| Formula | Symmetry | Case | Functional | Result |
|---|---|---|---|---|
| (11-20)-oriented In2VZr3C2 surface | P3m1 | 6.5 Å thick film | r2SCAN | density of states within about 0.2 eV of the Fermi level 0.640 states/eV per atom |
| SnBiSbTe4 | P2/m | sheet, 2 layers | HSE06 | calculated band gap 0.82 eV |